First-principles data

OFR2 predicts that selenium in R-3 (remark: doubtful: it includes the strain energy of another functional's geometry) has a total energy with respect to the C2/c structure of -55.26 meV per atom.